Computed values

MACE-MPA-0 (machine-learned potential) gives neutral Pt_In in PtInAl (space group I-4m2, no. 119) (+3.6% biaxial (001) strain, 24-atom supercell, elemental reference states) a defect formation energy of 0.55 eV.

rVV10 gives a neutral Pd-on-Au antisite in PdAu (space group R-3m) (32-atom cell, Pd-rich) (remark: doubtful: it includes the strain energy of another functional's geometry) a defect formation energy of -0.06 eV.

PBEsol gives neutral Hg_Mg in Hg2MgTe3 (space group P3m1, no. 156) (24-atom cell, chemical potentials of the pure elements) a defect formation energy of 1.36 eV.

PBE gives a neutral Al vacancy (site 1 of 2) in GaAlAs2 (space group P3m1) (under +2.4% of biaxial strain in the (0001) plane, 32-atom cell, from the pure elements) a defect formation energy of 3.62 eV.

r2SCAN predicts that neutral Mg_Sn in MgSnN2 (space group R3m, no. 160) (28-atom cell, chemical potentials of the pure elements) has a defect formation energy of 0.23 eV.

revPBE+D3(BJ) gives neutral Va_Pb in PbGeC2 (space group P-4m2, no. 115) (32-atom cell, chemical potentials of the pure elements) (remark: doubtful: it includes the strain energy of another functional's geometry) a defect formation energy of 3.86 eV.

MACE-MPA-0+D3(BJ) (machine-learned potential) predicts that neutral Va_O (next to 3 Mg and 3 Zn) in ordered Mg0.6Zn0.4O (space group C2/m, no. 12) (30-atom cell, chemical potentials of the pure elements) has a defect formation energy of 5.77 eV.

PET-OMAD-S (machine-learned potential) predicts that neutral Zn_Cd (site 2 of 2) in ordered Mg0.2Cd0.4Zn0.4S (space group Cm, no. 8) (30-atom cell, chemical potentials of the pure elements) has a defect formation energy of -0.44 eV.

SevenNet-0 (machine-learned potential) predicts that neutral Al_Pt in Mo6PtAl (space group Pm-3, no. 200) (32-atom cell, chemical potentials of the pure elements) has a defect formation energy of 0.05 eV.

MACE-MPA-0 (machine-learned potential) predicts that a neutral Ti vacancy (site 2 of 2) in HfNbTi2O8 (space group P1) (36-atom cell, from the pure elements) has a defect formation energy of 6.47 eV.

SevenNet-0 (machine-learned potential) gives neutral Y_Zn in Y2RhZn (space group P4/mmm, no. 123) (32-atom cell, chemical potentials of the pure elements) a defect formation energy of 1.48 eV.

PBEsol gives neutral F_i in ordered LiTa0.5Nb0.5O3 (space group R3, no. 146) (40-atom cell, chemical potentials of the pure elements) (remark: doubtful: it includes the strain energy of another functional's geometry) a defect formation energy of 0.70 eV.